DFT results

compound & symmetry & system & theory & Debye temperature derived from elastic moduli [K] \\
\hline
Sc2SbS & R-3m & fixed Sc2BiS cell & HSE06 & 389.8 \\
MgInF5 & Immm & - & PBEsol & 377.3 \\
KTl2TaSe4 & I-42m & fixed RbTl2TaSe4 cell & r2SCAN & 94.50 \\
Ag3PSe4 & Pmn2_1 & - & PBEsol & 169.0 \\
Ta2CrAg & P4/mmm & - & r2SCAN & 240.4 \\